* orthorhombic ordered CdS0.25Se0.75 (space group Pmm2), under 2 GPa: rev-vdW-DF2 (remark: doubtful) DOS near EF (about ±0.2 eV) 0.158 states/eV per atom